Simulation summary

We ran PBE on a surface of H2N–Si–Si(O)–NH2 dimers at a strain of +1.5% and found that its strain and crowding energy is 0.73 eV per dimer and its ionisation energy is 3.96 eV. When the Si–Si(O) dimer capped with H on the left and OH on the right at a strain of −1.7% is calculated with PBE, the strain and crowding energy is 0.85 eV per dimer and the ionisation energy is 4.96 eV. We ran PBE on Br–Si–O–Si(O)–H dimers and found that its strain and crowding energy is 0.86 eV per dimer. When a surface of H2N–Si–Si(O)–OCH3 dimers is calculated with PBE, the strain and crowding energy is 0.92 eV per dimer and the ionisation energy is 3.78 eV. When H3CO–Si(NH)(O)–S–Si–H dimers at +0.8% strain is calculated with PBE, the strain and crowding energy is 1.01 eV per dimer and the ionisation energy is 3.96 eV. When NC–Si–NH–Si(NH)(O)–F dimers at −1% strain is calculated with PBE, the strain and crowding energy is 1.25 eV per dimer and the ionisation energy is 5.84 eV.